First-principles data

At the transition-state theory on optB88-vdW//r²SCAN+rVV10 level, the reaction HfCl4 → HfCl3* + Cl* at a full inhibitor layer of butanal (bound by butanal → C4H7O* + ½ H2; 5.6 per nm²), less one molecule per cell, on clean TiN(100) (10 Pa gas pressure, 1.78 nm² cell) (remark: not checked against measurements; from a constrained structure, not a true saddle; other bonds change too; the product can fall back, so it assumes a further step that takes 1 s; with estimated vibrations) shows a log10 of the net rate per site in s⁻¹, ignoring competing reactions (150 °C) of 3.7, a log10 of the net rate per site in s⁻¹, ignoring competing reactions (250 °C) of 2.3 and a log10 of the net rate per site in s⁻¹, ignoring competing reactions (350 °C) of -0.1. At the PBE0-D3(BJ)//ωB97X-D3(BJ) level, the gas-phase dissociative ionization e⁻ + Si(vinyl)F3 → SiF3⁺ + C2H3 + 2 e⁻ (remark: not checked against measurements) shows a thermochemical threshold energy at 0 K of 13.70 eV. According to HSE06 on r²SCAN geometries, a Ga atom (bonded to 4 O; to 5 O without the defect; 2.54 Å from the defect) at an O vacancy (charge +2; the missing O was bonded to 3 Ga and 1 Zn; nearest metals Ga at 1.9 Å, Zn at 2.4 Å, Ga at 2.4 Å, Ga at 2.5 Å and Ga at 3.2 Å) in amorphous GaZnO_x (Ga/Zn = 5/1) (remark: such values missed their lab check; a learned potential made the glass) has a quadrupole coupling C_Q of ⁷¹Ga of 24.5 MHz. According to r²SCAN+rVV10 on rescaled rev-vdW-DF2 geometries, Zn in place of one Ir atom 4.4 Å below the Ir(111) surface (remark: the same calculation in rev-vdW-DF2 missed its lab check on pure metals) has a substitution energy (Zn taken from solid Zn, Ir returned to solid Ir) of 0.05 eV. According to r²SCAN on HSE06 geometries, the complex formed by tin at a substitutional site and a lattice vacancy in Si-I (charge 0, spin 1, about D3d symmetry, nucleus: Si with 3 Si at 2.35 to 2.40 Å and 1 Sn at 2.86 Å, with the most spin, mean of 6 alike) (remark: the ground state is unsure; the isotropic part lacks core polarization) has an isotropic ²⁹Si hyperfine coupling a of -75.1 MHz and an axial ²⁹Si hyperfine coupling b (A∥ = a + 2b) of -10.6 MHz. According to PBEsol ΔSCF on r²SCAN geometries, an O atom (bonded to 4 Hf at 2.16 to 2.30 Å; 4.6 Å into the monoclinic HfO2(001) from the electrode's outer plane) in a stack of monoclinic-phase HfO2(001) capacitor with TaN(001) electrodes (remark: atoms' shifts narrowly missed their lab check; one small model of the interface; the stack has a lower, rebuilt form; the oxide's binding energies are probably too high) has a core-level O 1s binding energy (from the Fermi level, calibrated to one measured line) of 531.62 eV. According to rev-vdW-DF2, the reaction SiF2CH3* → CH3* + SiF2* on Si-terminated PtSi(011) (axes b < a < c) has a C-Si distance in the transition state (breaking bond) of 2.07 Å, a magnitude of the transition state's imaginary frequency (rigid slab) of 177 cm-1, a net Bader charge on the adsorbate in the transition state of 0.10 e and a zero-point correction to the forward barrier of -0.04 eV. According to harmonic transition-state theory on r²SCAN+rVV10//rev-vdW-DF2, SiI3(ads) → SiI2(ads) + I(ads) on Si-terminated NiSi2(111) (remark: the same calculation in rev-vdW-DF2 missed its lab check on barriers; an earlier saddle may be higher; no saddle was found on the path; a reactant or product has no intact minimum) has a log10 of the forward rate constant in s⁻¹ (200 °C) of 10.8, a log10 of the forward rate constant in s⁻¹ (300 °C) of 11.4 and a log10 of the forward rate constant in s⁻¹ (400 °C) of 11.9.